Computed values

Formula; Space group; System; Method; Remark; Surface formation energy [J/m2]
Ti3V2N4(001) surface; C2/m; 12.4 Å thick; DFT (LDA); doubtful: it includes the strain energy of another functional's geometry; 2.89